DFT (r2SCAN) run on Si29C31 (Cm, No. 8) finished: electronic permittivity by r2SCAN = 6.67
DFT (r2SCAN) run on Zn3InPTe3 (R3m, No. 160) finished: electronic permittivity by r2SCAN = 8.64